DFT results

am-InGaZnO4, O atom (bonded to 2 In and 2 Ga; 3.66 Å from the defect) at an O vacancy holding one H (charge +1; as H on metal; the missing O was bonded to 3 In and 1 Ga; nearest metals In at 1.9 Å, In at 2.1 Å, Ga at 2.4 Å, In at 2.4 Å and Ga at 3.3 Å) / HSE06 on r2SCAN geometries (remark: such values missed their lab check; a learned potential made the glass; includes a lasting rearrangement of the glass) / C_Q (e²qQ/h) of ¹⁷O -1.38 MHz